## AlAs(110) clean surface, neutral Si atom on As's site, periodic surface cell, 1.36 nm²
HSE06-D3(BJ)//r2SCAN+rVV10 results
remark: r2SCAN+rVV10 missed its lab check; includes a rearrangement of the surface
6th-to-2nd-layer segregation energy, negative when segregation is favoured: -0.35 eV